Calculated properties

ordered Hf₀.₅Ti₀.₅NbO₄ (space group No. 35) | PBEsol (remark: doubtful: the average over energy may be far from the value at the Fermi level itself, and can even change the other way) | D(E) averaged from about 0.4 eV below to about 0.4 eV above E_F: 0.474 states/eV per atom